Simulation summary

DFT-PBE gives TiNbCu4Al2 in P4/mmm, #123 a volume of 14.0 Å³ per atom.
RPBE predicts that CGeSi in P3m1, #156 has a volume of 15.2 Å³ per atom.